First-principles data

When an O vacancy near the interface of nitrided SiO2 on Si0.75Ge0.25(110) strained to Si (3.4 Å into the amorphous SiO2 from interface 1, at a site bonded to 2 Si) is calculated with HSE06 (remark: one site in one model; one charge is only metastable; this method missed its lab check), the +2/+1 trap level above the Si0.75Ge0.25 valence band edge is -0.20 eV, the trap level (+2/+1) below EC of Si0.75Ge0.25 is 1.09 eV, the Et − Ev (+2/+1), a-SiO2 is 3.62 eV, the EC − Et (+2/+1, a-SiO2) is 3.86 eV, the +2/0 trap level above the Si0.75Ge0.25 valence band edge is -0.97 eV and the trap level (+2/0) below EC of Si0.75Ge0.25 is 1.86 eV.
When the V_O + 2H defect close to the interface of HfO2/SiO2 on Si0.75Ge0.25(001) strained to match Si (on the amorphous SiO2 side, 1.3 Å from interface 1 between SiO2 and the top (001) face of Si0.75Ge0.25) is calculated with TASK (remark: one site in one model; one charge is only metastable; the same calculation in HSE06 missed its lab check), the +2/0 trap level above the Si0.75Ge0.25 valence band edge is -1.30 eV.
When N on Si's site with added H near the interface of pseudomorphic Si0.75Ge0.25 on Si(001) (7.9 Å from interface 1 on the Si0.75Ge0.25 side) is calculated with HISS (remark: one site in one model; one charge is only metastable; the passivant doesn't stay bonded at the defect; the same calculation in HSE06 missed its lab check), the +1/0 trap level above the Si0.75Ge0.25 valence band edge is -0.22 eV and the 0/-1 trap level above the Si0.75Ge0.25 valence band edge is 1.47 eV.